Simulation summary

Co6 Zn1 Zr5 in Immm was studied in r²SCAN, where its Js equals 0.27 T and its P(EF) equals 63 %.